First-principles data

orthorhombic Sn6Si3Ge (Imm2) by PET-OMAD-S (machine-learned potential) → enthalpy of formation 0.1 eV/atom
monoclinic Cd2SnBr6 (C2/m) by SOGGA (remark: doubtful: it includes the strain energy of another functional's geometry) → enthalpy of formation -0.9 eV/atom
Au7Ag5 (C2/m) by LDA (remark: doubtful: it includes the strain energy of another functional's geometry) → enthalpy of formation 0.0 eV/atom
trigonal Nb5Mo4 (P-3m1) by PET-MAD-S 1.6 (machine-learned potential) → enthalpy of formation -0.1 eV/atom
monoclinic Ga2AlNAs2 (Cm) by vdW-DF (remark: doubtful: it includes the strain energy of another functional's geometry) → enthalpy of formation -0.4 eV/atom
hexagonal PbBrI (P-62m) by HSE06 → enthalpy of formation -0.9 eV/atom
orthorhombic TiTaNi2Si4 (Pmm2) by RPA@r2SCAN → enthalpy of formation -0.3 eV/atom
cubic OsGe (P2_13) by r2SCAN → enthalpy of formation 0.1 eV/atom
cubic Zn2Se3O (Pn-3m) by MACE-MPA-0 (machine-learned potential) → enthalpy of formation 0.1 eV/atom
rhombohedral PtNi3 (R-3m) by MACE-MPA-0 (machine-learned potential) → enthalpy of formation 0.0 eV/atom
Ba2Au6Tl5In (Pm) by PBEsol → enthalpy of formation -0.4 eV/atom
tetragonal Au2Zn2In (P4/mbm) by r2SCAN+SOC → enthalpy of formation -0.2 eV/atom